Simulation summary

compound; symmetry; case; functional; remark; highest optical phonon frequency at Γ [1/cm]
Ir3Ti2Mg; P4/mmm, #123; -; DFT-r2SCAN; without LO-TO splitting; 339
SnAg5; C2, #5; -3% (100) biaxial strain; DFT-r2SCAN; without LO-TO splitting; 172
BaSeO3; P2_1/m, #11; -; DFT-PBEsol; without LO-TO splitting; 781
Pd3Pt4Si; I4/mmm, #139; +3.38% shear, axes [110] and [001]; DFT-r2SCAN; without LO-TO splitting; 254
Zr2Hf2CN3; Pmm2, #25; -; PET-OMat-S (machine-learned potential); without LO-TO splitting; 589
InLiSeS; I2_12_12_1, #24; -; rev-vdW-DF2; without LO-TO splitting; 369
VGe; P213; -; MACE-MPA-0 (machine-learned potential); without LO-TO splitting; 290
ZrLaBa2O6; C2/m, #12; under uniaxial strain of -1.6% in the [010] direction; MACE-MPA-0 (machine-learned potential); without LO-TO splitting; 630
Zr2Mg2SrO7; Imm2, #44; -; rigid-ion Morse (force field); "doubtful; without LO-TO splitting"; 919
ordered SrZr0.5Ti0.5N2; P4mm, #99; -; DFT-r2SCAN; without LO-TO splitting; 808
Ga2PdPtTi2; P-6m2, #187; at 12 gigapascals; DFT-PBEsol; without LO-TO splitting; 326
Zn2Ag2MgSr; P-3m1, #164; -; DFT-HSE06; without LO-TO splitting; 201
ZnPt2Rh; Cmmm, #65; -4.5% (001) biaxial strain; DFT-PBEsol; without LO-TO splitting; 265
CuHg2GaSe4; I-4; -; SevenNet-0 (machine-learned potential); without LO-TO splitting; 216
SnSi2; C2/m, #12; -; DFT-r2SCAN; without LO-TO splitting; 497
SrBa2As2; P-3m1, #164; -0.75% (0001) biaxial strain; DFT-HSE06; without LO-TO splitting; 146
γ-CsPbI3; Pnma; +0.5% biaxial strain in the (001) plane; DFT-r2SCAN; without LO-TO splitting; 115
Ag2BaSi2; I4/mmm, #139; -; PET-OMat-S (machine-learned potential); without LO-TO splitting; 352
quaternary Heusler SnNiCoMn; -; -; DFT-PBEsol; without LO-TO splitting; 236
MgHg5Se4Te2; P3m1; -; DFT-r2SCAN; without LO-TO splitting; 245
WSnBaO6; P312, #149; using the BaPtWO6 cell parameters; DFT-PBEsol; without LO-TO splitting; 779
NbTlBa2O6; I4/m, #87; -; DFT (LDA); without LO-TO splitting; 780
CaSnO3; Cmcm; -2% uniaxial strain along [100]; DFT-r2SCAN; without LO-TO splitting; 696
La2SeF2Cl2; R-3m, #166; under uniaxial strain of -2.4% in the [1-100] direction; HSE06+D3(BJ); without LO-TO splitting; 353